Calculated properties

Hf5Sn3/CdZnTe2(001) stack; r2SCAN meta-GGA; interface energy E_int 0.35 J/m2
cubic ZnAl2S4(110)/tetragonal BaTiO3(110) interface; r2SCAN+rVV10 with HSE06 band edges; valence-band offset (ZnAl2S4 minus BaTiO3) 0.72 eV; conduction-band offset (ZnAl2S4 minus BaTiO3) 0.84 eV